Calculated properties

We ran r2SCAN meta-GGA on interstitial H in amorphous InGaZnO4 of low density (5.24 g/cm³) (charge -1, with H bonded to Zn at 1.64 Å, In at 1.96 Å, and 2.74 Å from the nearest O) (remark: a learned potential made the glass; this method's wavenumbers just missed their lab check) and found that its highest harmonic wavenumber of H is 1616 cm-1 and its Bader charge of H is -0.46 e.
We ran r2SCAN meta-GGA on an O vacancy holding one H in amorphous In-Zn oxide (In:Zn = 2:1) (defect charge -1, H bridging two In at 1.83 and 1.91 Å, H to nearest O 2.88 Å) (remark: a learned potential made the glass; this method's wavenumbers just missed their lab check) and found that its highest harmonic wavenumber of H is 1668 cm-1 and its Bader charge of H is -0.45 e.
When an O vacancy holding one H in amorphous In-Ga-Zn oxide (In:Ga:Zn = 2:1:3) (charge -1, with H bonded to Ga at 1.59 Å, Zn at 1.81 Å, In at 2.39 Å, and 2.58 Å from the nearest O) is calculated with r2SCAN meta-GGA (remark: a learned potential made the glass; this method's wavenumbers just missed their lab check), the highest harmonic wavenumber of H is 1769 cm-1 and the Bader charge of H is -0.46 e.
When H interstitial in amorphous In-Ga-Zn-O (In:Ga:Zn = 1:3:2) (charge -1, H coordinated to In at 1.82 Å, nearest-neighbour O of H at 2.70 Å) is calculated with r2SCAN meta-GGA (remark: a learned potential made the glass; this method's wavenumbers just missed their lab check), the highest harmonic wavenumber of H is 1480 cm-1 and the Bader charge of H is -0.44 e.
When hydrogen interstitial (H_i) in amorphous In-Zn oxide with In:Zn = 1:5 (defect charge -1, H bridging two Zn at 1.66 and 1.67 Å, H to nearest O 2.29 Å) is calculated with r2SCAN meta-GGA (remark: a learned potential made the glass; this method's wavenumbers just missed their lab check), the highest harmonic wavenumber of H is 1620 cm-1 and the Bader charge of H is -0.43 e.
We ran r2SCAN meta-GGA on interstitial H in amorphous In-Ga-Zn oxide (In:Ga:Zn = 4:1:1) (charge -1, with H bonded to Zn at 1.65 Å, Ga at 1.74 Å, and 2.40 Å from the nearest O) (remark: a learned potential made the glass; this method's wavenumbers just missed their lab check) and found that its highest harmonic wavenumber of H is 1648 cm-1 and its Bader charge of H is -0.48 e.
When interstitial H in amorphous In-Ga-Sn-Zn oxide (In:Ga:Sn:Zn = 2:1:1:2) (charge -1, H coordinated by Zn at 1.69 Å and In at 1.80 Å, nearest-neighbour O of H at 2.28 Å) is calculated with r2SCAN meta-GGA (remark: a learned potential made the glass; this method's wavenumbers just missed their lab check), the highest harmonic wavenumber of H is 1745 cm-1 and the Bader charge of H is -0.44 e.
We ran r2SCAN meta-GGA on an O vacancy holding one H in amorphous In-Zn oxide (In:Zn = 1:2) (charge -1, H coordinated by Zn at 1.67 Å and In at 2.04 Å, nearest-neighbour O of H at 2.61 Å) (remark: a learned potential made the glass; this method's wavenumbers just missed their lab check) and found that its highest harmonic wavenumber of H is 1486 cm-1 and its Bader charge of H is -0.51 e.
We ran r2SCAN meta-GGA on H interstitial in amorphous In-Ga-Zn-O (In:Ga:Zn = 10:1:1) (defect charge -1, H bridging two In at 1.80 and 1.83 Å, H to nearest O 2.59 Å) (remark: a learned potential made the glass; this method's wavenumbers just missed their lab check) and found that its highest harmonic wavenumber of H is 1918 cm-1 and its Bader charge of H is -0.44 e.
When an O vacancy holding one H in amorphous In-Sn oxide (In:Sn = 9:1) (defect charge -1, H bridging two Sn at 1.71 and 2.21 Å, H to nearest O 2.52 Å) is calculated with r2SCAN meta-GGA (remark: a learned potential made the glass; this method's wavenumbers just missed their lab check), the highest harmonic wavenumber of H is 1865 cm-1 and the Bader charge of H is -0.39 e.
When an O vacancy holding one H in amorphous Ga-Zn oxide (Ga:Zn = 5:1) (charge +1, with H bonded to Ga at 1.55 Å, and 2.60 Å from the nearest O) is calculated with r2SCAN meta-GGA (remark: a learned potential made the glass; this method's wavenumbers just missed their lab check), the highest harmonic wavenumber of H is 1937 cm-1 and the Bader charge of H is -0.39 e.
We ran r2SCAN meta-GGA on an O vacancy holding one H in amorphous In-Zn oxide (In:Zn = 1:3) (charge state q = +1, hydrogen forming 1.61 and 2.04 Å bonds to Zn and a bond of 2.31 Å to In, with its nearest O at 2.66 Å) (remark: a learned potential made the glass; this method's wavenumbers just missed their lab check) and found that its highest harmonic wavenumber of H is 1551 cm-1 and its Bader charge of H is -0.44 e.
When an O vacancy occupied by a single H atom in a-Ga2O3 (defect charge +1, H bridging two Ga at 1.69 and 1.79 Å, H to nearest O 2.66 Å) is calculated with r2SCAN meta-GGA (remark: a learned potential made the glass; this method's wavenumbers just missed their lab check), the highest harmonic wavenumber of H is 1496 cm-1 and the Bader charge of H is -0.46 e.
When H interstitial in amorphous In-Ga-Zn-O (In:Ga:Zn = 3:1:2) (charge -1, with H bonded to Ga at 1.68 Å, In at 1.90 Å, Zn at 2.16 Å, and 2.41 Å from the nearest O) is calculated with r2SCAN meta-GGA (remark: a learned potential made the glass; this method's wavenumbers just missed their lab check), the highest harmonic wavenumber of H is 1788 cm-1 and the Bader charge of H is -0.49 e.
We ran r2SCAN meta-GGA on hydrogen interstitial (H_i) in amorphous In-W oxide with In:W = 14:1 (defect charge -1, H bridging two In at 1.90 and 1.98 Å, H to nearest O 2.56 Å) (remark: a learned potential made the glass; this method's wavenumbers just missed their lab check) and found that its highest harmonic wavenumber of H is 1224 cm-1 and its Bader charge of H is -0.42 e.
When H interstitial in amorphous In-Ga-Zn-O (In:Ga:Zn = 3:2:1) (defect charge -1, H bridging two In at 1.85 and 2.13 Å, H to nearest O 2.65 Å) is calculated with r2SCAN meta-GGA (remark: a learned potential made the glass; this method's wavenumbers just missed their lab check), the highest harmonic wavenumber of H is 1391 cm-1 and the Bader charge of H is -0.45 e.